Crystal; Symmetry; Case; Method; Electron affinity [eV]
MgHg2Te3; Cc; (010) surface, 13.7 Å film; HISS; 3.98